DFT results

PET-OMat-S (machine-learned potential) run on CuNb₂Pt (space group No. 12) finished: maximum zone-centre vibrational frequency of the computational cell = 247.6 cm-1
SevenNet-l3i5 (machine-learned potential) run on LuO₂Sn (space group No. 12) finished: maximum zone-centre vibrational frequency of the computational cell = 515.6 cm-1